First-principles data

According to r2SCAN on r2SCAN+rVV10 geometries, a surface O atom (bonded to O and 3 La; 2.7 Å below the adsorbate-free surface's top heavy atom) beside reacted XeF2 (split into Xe (with no bond to the surface) and 2 × F (on La)) on hydroxylated hexagonal La2O3(0001), with 10.0 OH per nm² (coverage 0.83 per nm²) (remark: one of several forms of this termination; the surface is metastable, as it has a lower form; other products may be lower) has a ground-state QTAIM charge of O of -0.72 e.